According to DFT-r2SCAN, KCaH3 in Pnma has a magnetic moment of 0.00 μ_B/atom.